First-principles data

Formula, Case, Theory, Remark, Result
"Sn-doped t-HfO2 (P42/nmc, 18.8% Sn on cation sites)", "fully relaxed Hf26Sn6O64 supercell, one special quasi-random structure", r²SCAN+rVV10, "this method missed its lab check; the tetragonal cell is distorted, and is tetragonal only on average", "mean static dielectric constant at fixed strain 53.4; minimum principal value of the static relative permittivity tensor at fixed strain 16.3; median principal value of the static relative permittivity tensor, constant strain 50.3; maximum principal static dielectric constant, strain-clamped 93.6"
wurtzite ZnO with Mg on 25% of the cation sites, "stress-free, one quasi-random Zn36Mg12O48 cell, single domain", LDA, not checked against measurements, "piezoelectric coefficient e33 1.40 C/m²; piezoelectric coefficient e31 -0.68 C/m²; piezoelectric coefficient e15 -0.51 C/m²; e31,f -1.44 C/m²"
a-SiO2 with a surface OH coverage of 4.1 per nm², "reaction O-[C3H9Si]* + Ta(NMe2)5 → O-Ta(NMe2)4* + [C3H9Si]NMe2 (Ta(NMe2)5 = pentakis(dimethylamido)tantalum) at a full inhibitor layer of (dimethylamino)trimethylsilane (bound by SiMe3(NMe2) + H* → SiC3H9* + C2H7N; 2.8 per nm²), supercell area 1.45 nm², p_gas = 10 Pa", transition-state theory on optB88-vdW//r²SCAN+rVV10, "not checked against measurements; from a constrained structure, not a true saddle; one patch of a glass that a learned potential made; the final products' energy is unknown; the slab has a lower form; with estimated vibrations", "log10 of the net turnover frequency in s⁻¹ at 150 °C, neglecting competing reactions -34.8; log10 of the net turnover frequency in s⁻¹ at 250 °C, neglecting competing reactions -28.8; log10 of the net turnover frequency in s⁻¹ at 350 °C, neglecting competing reactions -24.6"
the gas-phase reaction NbCl5(PH3) → NbCl5 + PH3, -, a collision-limit estimate on r²SCAN-D4//PBE0-D3(BJ), not checked against measurements, "log10(k∞,max/s⁻¹) at 200 °C 11.9; log10(k∞,max/s⁻¹) at 300 °C 12.9"
bare W(110), "reaction Mo(NMe2)4 → Mo(NMe2)3* + NMe2* (Mo(NMe2)4 = tetrakis(dimethylamido)molybdenum), 1.13 nm² cell", RPBE//r²SCAN+rVV10, r2SCAN+rVV10 missed its lab check on barriers; a higher saddle may lie on the way; other bonds change too, TS energy relative to separated reactants -0.75 eV
"O vacancy near the interface of a HfO2 and SiO2 bilayer on Si(110), HfO2 outermost", "2.9 Å into the amorphous HfO2 from interface 2, the first interface of SiO2 with HfO2, at a site bonded to 4 Hf, Fermi level at the VBM of Si, against O2 molecules", HISS, one site in one model; the defect moves or rebonds away from this site; a lower structure may be missing; not checked against measurements, E_f (q = +2) 2.15 eV
BH overlayer on Rh(111), A = 1.01 nm², RPBE//rev-vdW-DF2, -, "E_f per adsorbate at 1.0 nm⁻² (average, referenced to BH3(g) and H2(g)) -1.61 eV; E_f per adsorbate at 4.0 nm⁻² (average, referenced to BH3(g) and H2(g)) -1.61 eV; E_f per adsorbate at 6.0 nm⁻² (average, referenced to BH3(g) and H2(g)) -1.60 eV; E_f per adsorbate at 7.9 nm⁻² (average, referenced to BH3(g) and H2(g)) -1.59 eV; E_f per adsorbate at 9.9 nm⁻² (average, referenced to BH3(g) and H2(g)) -1.59 eV; E_f per adsorbate at 11.9 nm⁻² (average, referenced to BH3(g) and H2(g)) -1.57 eV"
"Ru(0001), with a quarter layer of O in hcp hollows (2×2)", "surface Ru atom (bonded to 9 Ru, and to C and Al of the adsorbate; 1.1 Å below the adsorbate-free surface's top heavy atom) beside reacted AlMe3 (split into C2H6Al (on O and Ru) and CH3 (on Ru)), coverage 0.99 per nm²", r²SCAN on r²SCAN+rVV10 geometries, other products may be lower, "ground-state q_Bader(Ru) 0.03 e; QTAIM charge of Ru in the presence of the core hole, including the hole's charge -0.24 e"
"tBuNH2 adsorbed on bare cubic TaN(100), distorted", "molecular adsorption, coverage 0.65 nm⁻²", r²SCAN+rVV10, "the thin slab distorts; the surface is metastable, as it has a lower form", Bader net charge on the adsorbed molecule or its fragments 0.02 e; ΔΦ_ads -0.68 eV
5-cation-layer unsupported (110) slab of polar Pmn2_1 HfO2, "clean surfaces, biaxial strain ε = +3%, indices of the 3.4 × 5.1 × 3.8 Å bulk cell", r²SCAN+rVV10, not checked against measurements, "avg. bond length (cation layer no. 1 from the surface, top/bottom avg.) 2.093 Å; avg. bond length (cation layer no. 2 from the surface, top/bottom avg.) 2.144 Å; avg. bond length (cation layer no. 3 from the surface, top/bottom avg.) 2.147 Å"
prereaction complex for the ligand exchange IrCl3(g) + Si2H6(g) → IrHCl2(g) + SiH3SiH2Cl(g), spin multiplicity 3, ωB97X-D3(BJ), -, "entropy with respect to the infinitely separated reactants (298 K, 1 bar) -171.8 J/(mol K); Ir···Si separation in the shorter of the additional bonds joining the reactants 2.31 Å; Ir–Si Mayer bond order (shorter extra bond linking the reactants) 0.67; iridium–silicon interatomic distance (longer additional reactant–reactant bond) 2.62 Å; Ir–Si Mayer bond order (longer extra bond linking the reactants) 0.41; overall charge on the first reactant's atoms by Hirshfeld (stockholder) partitioning -0.31 e"
non-crystalline InGaZnO4 formed by cooling at 3 kelvin per picosecond, "O atom (of a hydroxyl; neighbours Zn at 1.88 Å (which has 4 O), In at 2.20 Å (6 O); H at 0.997 Å; 1.0 Å from the defect) at an O vacancy holding two H (charge +2; as one H on metal and a hydroxyl; the missing O was bonded to 1 In, 1 Ga and 2 Zn; nearest metals Ga at 1.9 Å, Zn at 2.1 Å, Zn at 2.5 Å, In at 2.6 Å and Ga at 3.5 Å)", r2SCAN, "not checked against measurements; a learned potential made the glass; includes a lasting rearrangement of the glass; without the cell's charged background, about 0.2 eV higher per unit of positive charge; with the core hole its sign may differ", initial-state contribution to the O 1s binding energy shift from the average over O atoms in the defect-free film 0.25 eV; defect-induced initial-state shift in the O 1s binding energy of the same atom 1.16 eV
amorphous ternary oxide containing indium and zinc in a mole ratio of 2 to 1, "In atom (bonded to 5 O; 3.77 Å from the defect) at interstitial H (charge +1; as a hydroxyl; nearest metals Zn at 2.4 Å, In at 2.7 Å, In at 2.7 Å, Zn at 2.8 Å and In at 2.9 Å)", HSE06 on r²SCAN geometries, "such values missed their lab check, which had only other elements; a learned potential made the glass; includes a lasting rearrangement of the glass", quadrupole coupling constant C_Q of ¹¹⁵In 245 MHz
gas-phase ligand-exchange reaction SiCl4 + SiH(CH3)3 → SiHCl3 + SiCl(CH3)3, -, transition-state theory with Eckart tunneling on PBE0-D3(BJ)//ωB97X-D3(BJ), not checked against measurements, log₁₀ of the rate coefficient in cm³ molecule⁻¹ s⁻¹ at 100 °C in the high-pressure limit -35.9; log₁₀ of the rate coefficient in cm³ molecule⁻¹ s⁻¹ at 200 °C in the high-pressure limit -31.3; log₁₀ of the rate coefficient in cm³ molecule⁻¹ s⁻¹ at 300 °C in the high-pressure limit -28.3; log₁₀ of the rate coefficient in cm³ molecule⁻¹ s⁻¹ at 400 °C in the high-pressure limit -26.2
normal C-C bond near the interface between SiO2 and the polar faces of 4H-SiC (model 4), "1.1 Å into the 4H-SiC from interface 1, the Si face, (0001), of 4H-SiC against SiO2, at a site bonded to 1 C + 3 Si", HSE06, one site in one model, "net magnetic moment (spin only) in charge state -2 0.00 Bohr magnetons; shortest C···C separation across the vacancy, charge state -2 3.04 Å"
gas-phase reaction e + MoF(OH) → OH⁺ + MoF + 2e, -, CCSD(T)//ωB97X-D3(BJ), not checked against measurements, "E_th (thermochemical, 0 K) 17.15 eV"